Computed values

Q: What does GGA-PBEsol give for Ti₃VC₂N₂ in No. 99?
A: The average volume per atom is 9.3 Å³ per atom.

Q: What does MS0 give for Al₂Ga₃N₃O₃ in No. 25?
A: The enthalpy of formation is -1.56 eV atom⁻¹.